crystal	symmetry	functional	K$_0$ [GPa]
MgSnTe2	R-3m	r2SCAN+rVV10	49